Calculated properties

formula; case; method; remark; shortest adsorbate–surface I–Co distance [Å]; max. I-Co bond length (adsorbate-substrate) [Å]; z − z(top heavy atom of the adsorbate-free surface) [Å]
bare (0001)-oriented cobalt surface; "I atom (bonded to 3 Co of the surface; one of 2 alike) of reacted SiH2I2 (split into SiH (on Co), H (on Co) and 2 × I (on Co)), coverage 1.19 per nm²"; r2SCAN+rVV10; other products may be lower; 2.59; 2.72; 2.3